DFT results

At the DD-PBE0 on HSE06 geometries level, Os on Ga's site in zinc-blende GaAs (space group F-43m) (charge 0, spin 1/2, about C3v symmetry, nucleus: As with 1 Os at 2.40 Å and 3 Ga at 2.46 Å, 2.4 Å from the atom with the most spin) (remark: sensitive to the k-mesh; the isotropic part lacks core polarization) shows an isotropic ⁷⁵As hyperfine coupling a of 111 MHz and an axial ⁷⁵As hyperfine coupling b (A∥ = a + 2b) of 20.4 MHz. According to DD-PBE0 on HSE06 geometries, As on N's site next to F on N's site in wurtzite GaN (space group P63mc) (charge +1, spin 1/2, about C1 symmetry, nucleus: As with 4 Ga at 2.27 to 2.31 Å, part of the defect, 2.28 Å from the atom with the most spin) (remark: this charge is never the stable one; the isotropic part lacks core polarization) has an isotropic ⁷⁵As hyperfine coupling a of 29.0 MHz and an axial ⁷⁵As hyperfine coupling b (A∥ = a + 2b) of 10.7 MHz.